Relaxed structures from a DFT study of Cd on Si's site in Si3N4 (P63/m)

They can include metastable forms, forms that only their symmetry keeps from distorting, and reference structures, such as a clean host or a free molecule. Many lattices were held, and may come from another functional. Learned potentials proposed many of the starting structures, and made any amorphous part.

A supercell with the defect (1 Cd, 96 N and 71 Si atoms), relaxed in HSE06:
168
Lattice="0 -13.173 0 11.4082 -6.5865 0 -3.8027 6.5865 11.6245" pbc="T T T"
N 3.718 -2.237 0.151
Si 5.511 -14.646 0.686
Si 10.056 -14.333 0.742
N 5.174 -12.957 0.721
N 8.965 -11.213 0.733
Si -0.228 -10.489 0.746
Si 7.387 -10.489 0.735
N 0.016 -8.787 0.724
N 7.601 -8.776 0.744
N 4.822 -8.732 0.722
Si 1.592 -8.119 0.715
Si 9.188 -8.117 0.742
Si 6.229 -7.73 0.723
N 1.331 -6.409 0.749
N 9.047 -6.395 0.743
N 5.187 -4.629 0.732
Si 3.58 -4.052 0.688
N 0.984 -2.195 0.719
Si 2.307 -1.111 0.682
N 8.735 -15.425 0.77
N 1.364 -11.167 0.757
N 2.406 -13.399 2.15
N 2.439 -8.552 2.147
N 10.391 -17.589 2.202
Si 7.82 -15.847 2.172
N 6.206 -15.137 2.196
N 10.001 -13.378 2.193
Si 5.181 -12.016 2.185
Si 9.804 -11.659 2.185
Si 2.216 -11.642 2.18
N 3.804 -10.975 2.191
N 6.586 -11.001 2.187
Si 4.023 -9.256 2.168
N 10.025 -8.56 2.193
N 6.214 -6.788 2.179
Si 1.349 -5.43 2.17
Si 8.991 -5.433 2.188
Si 6.027 -5.071 2.188
N -0.016 -4.385 2.17
N 2.775 -4.395 2.156
N 7.607 -4.391 2.181
Si 0.189 -2.68 2.189
N 3.803 -2.197 3.517
N 8.611 -15.335 3.637
Si 5.393 -14.677 3.636
Si 10.027 -14.33 3.646
N 5.203 -12.96 3.641
N 1.371 -11.227 3.634
N 8.98 -11.215 3.643
Si -0.205 -10.496 3.648
Si 7.396 -10.503 3.64
N 0.006 -8.779 3.634
N 4.838 -8.767 3.61
N 7.613 -8.786 3.639
Si 1.597 -8.092 3.582
Si 9.197 -8.101 3.646
Si 6.234 -7.746 3.627
N 1.408 -6.365 3.612
N 9.023 -6.373 3.647
N 5.176 -4.624 3.629
Si 3.599 -3.917 3.614
N 1.018 -2.176 3.623
Si 2.417 -1.161 3.617
N 2.447 -8.534 4.986
Si 5.186 -12.01 5.096
Si 2.214 -11.661 5.087
N 3.799 -10.977 5.093
N 6.599 -11.007 5.089
Si 4.025 -9.257 5.067
N -1.393 -6.806 5.111
N 6.22 -6.79 5.076
Si 1.383 -5.426 5.075
Si 8.996 -5.413 5.093
Si -1.586 -5.078 5.096
Si 6.02 -5.069 5.084
N 0 -4.387 5.063
N 2.783 -4.392 5.059
N 7.608 -4.383 5.086
Si 0.214 -2.674 5.085
Si 7.813 -2.667 5.086
N -1.361 -1.955 5.088
N 6.218 -1.981 5.08
N 2.412 -0.214 5.064
N -1.013 2.202 5.114
N 8.618 -15.341 6.547
N 5.238 -12.979 6.534
N 1.361 -11.255 6.541
N 8.977 -11.246 6.55
Si 7.407 -10.499 6.541
N 4.947 -8.843 6.473
N 7.654 -8.782 6.541
Si 1.647 -8.1 6.462
Si 9.224 -8.083 6.542
Si 6.267 -7.754 6.519
N 1.411 -6.366 6.52
N 9.042 -6.352 6.55
N 5.173 -4.621 6.527
Si 3.593 -3.903 6.519
N 1.019 -2.155 6.528
N 3.799 -2.187 6.493
Si 5.387 -1.525 6.529
Si 2.423 -1.145 6.531
Si -0.187 -10.491 6.573
N 0.027 -8.777 6.615
Si -1.368 -7.753 6.572
N 2.584 -8.739 7.645
Si 4.101 -9.331 7.917
N -0.028 -4.345 7.92
Si 5.224 -12.06 8.001
N 3.852 -11.043 8.008
N 6.606 -11.011 7.994
N 6.193 -6.803 7.977
Si 1.362 -5.381 7.978
Si -1.578 -5.071 8.006
Si 5.995 -5.08 7.986
N 2.779 -4.37 7.959
N 7.587 -4.387 7.99
Si 0.208 -2.652 7.98
Si 7.784 -2.674 7.979
N 6.199 -1.998 7.98
N -1.361 -1.93 7.992
N 2.398 -0.202 7.989
Si -2.438 1.175 8.004
Si 2.24 1.534 7.989
N -1.391 -6.834 8.059
N -1.023 2.237 8.057
Si 7.394 -10.493 9.445
N 4.855 -8.815 9.422
N 7.605 -8.783 9.444
Cd 1.684 -8.17 9.36
Si 6.215 -7.755 9.434
N 1.292 -6.15 9.44
N -2.418 -4.58 9.441
N 5.15 -4.637 9.439
Si 3.563 -3.917 9.438
N 1.015 -2.161 9.438
N 3.792 -2.2 9.438
Si 5.384 -1.552 9.444
Si -2.222 -1.52 9.428
Si 2.422 -1.15 9.439
N -2.453 0.195 9.425
N -2.862 4.421 9.446
N 5.273 0.166 9.451
N 1.385 1.992 9.456
Si -1.498 -7.71 9.554
Si -0.24 2.564 9.562
N -0.26 -8.888 10.222
Si 5.231 -12.063 10.899
N 3.864 -11.036 10.895
N 6.61 -11.014 10.904
Si 4.115 -9.324 10.928
N 6.182 -6.809 10.9
N -1.543 -6.706 10.928
Si 1.346 -5.364 10.886
Si 5.973 -5.09 10.896
Si -1.613 -4.98 10.917
N 2.774 -4.374 10.918
N 7.574 -4.418 10.896
Si 7.764 -2.711 10.896
Si 0.206 -2.629 10.896
N 6.197 -2.008 10.91
N -1.376 -1.925 10.881
N 2.4 -0.198 10.892
Si -2.505 1.076 10.906
Si 2.262 1.534 10.901
N -1.021 1.933 10.939
N -0.035 -4.322 10.965
N 2.612 -8.681 11.128
